First-principles data

| formula | symmetry | functional | remark | result |
|---|---|---|---|---|
| monoclinic NbSb2 (001)/tetragonal YVO4 (110) | - | r²SCAN+rVV10 | - | shortest interatomic distance across the interface 1.97 angstrom; interfacial dipole -1.04 eV |
| AlP/InxAl1−xAs (x = 0.3125) (substrate: GaAs(001)) | - | HSE06 + SOC | - | conduction band offset of In0.3125Al0.6875As with respect to AlP 0.517 eV; valence band offset of AlP with respect to In0.3125Al0.6875As -0.649 eV; calculated band gap Eg of AlP 1.89 eV; calculated band gap Eg of In0.3125Al0.6875As 1.75 eV |
| tetragonal RuO2 (100)/tetragonal ZnGeP2 (110) | - | r²SCAN+rVV10 | - | shortest interatomic distance across the interface 1.60 angstrom; interfacial dipole 1.01 eV |
| orthorhombic Sr2Ge (100) on top of cubic SnTe (100) | - | r²SCAN+rVV10 with HSE06 band edges | - | valence band offset of Sr2Ge with respect to SnTe -0.509 eV; conduction band offset of Sr2Ge with respect to SnTe 0.0194 eV |
| Fm-3m HfC(100) on R-3 BaSnF6(10-10) | - | r²SCAN+rVV10 with HSE06 band edges | this method failed a lab check: a barrier's change between two metals on one substrate | Schottky barrier Φn 0.668 eV; Schottky barrier Φp 7.08 eV |
| Pt (001) on top of CdF2 (110) (fluorite type) | - | r²SCAN+rVV10 | this method failed a lab check: a work of adhesion's change between two substrates | work of separation 1.06 J/m²; adhesion work (no more than twice the surface energy of the metal) 1.06 J/m²; contact angle 125 deg |
| I-42d ZnSiAs2(101) on P63cm GdInO3(11-20) | - | r²SCAN+rVV10 with HSE06 band edges | 4f levels left out | valence band offset of ZnSiAs2 with respect to GdInO3 1.86 eV; conduction band offset of ZnSiAs2 with respect to GdInO3 0.0172 eV |
| orthorhombic PrScO3 (100)/tetragonal CuInS2 (110) | - | r²SCAN+rVV10 | - | work of separation 1.11 J/m²; shortest interatomic distance across the interface 2.19 angstrom; interfacial dipole -0.865 eV |
| Zr2MoIn | P4/mmm | r2SCAN | - | total magnetic moment per atom 0.00 μB/atom |
| Pnma GdGaO3(100) on F-43m CdSe(110) | - | r²SCAN+rVV10 with HSE06 band edges | 4f levels left out | valence band offset of GdGaO3 with respect to CdSe -2.35 eV; conduction band offset of GdGaO3 with respect to CdSe 2.09 eV |
| P21/c PrCuS2(001) on P63/mmc LaSeF(0001) | - | r²SCAN+rVV10 with HSE06 band edges | 4f levels left out | valence band offset of PrCuS2 with respect to LaSeF 1.25 eV; conduction band offset of PrCuS2 with respect to LaSeF 0.860 eV |
| ML InSe/Fe (110) | - | r²SCAN+rVV10 | the sheet didn't stay whole | unrelaxed work of separation W_sep 2.06 J/m²; interface distance d 2.18 angstrom; work function Φ of the contact 5.09 eV; VL shift on addition of the two-dimensional layer -0.222 eV |
| Pa-3 MgTe2(100) on Fm-3m CaTe(100) | - | r²SCAN+rVV10 | - | work of separation 0.316 J/m²; shortest interatomic distance across the interface 3.19 angstrom; interfacial dipole 0.524 eV |
| cubic LaZn (110)/cubic GaP (110) | - | r²SCAN+rVV10 | this method failed a lab check: work of separation | work of separation 2.15 J/m² |
| Cu (001) on top of HfSiO4 (101) (zircon type) | - | r²SCAN+rVV10 | - | interface spacing 2.17 angstrom |
| I4/mcm CuAl2(101) on Fm-3m NdTe(100) | - | r²SCAN+rVV10 | - | work of separation 1.27 J/m²; shortest interatomic distance across the interface 2.86 angstrom; work function of CuAl2 minus that of NdTe 1.59 eV |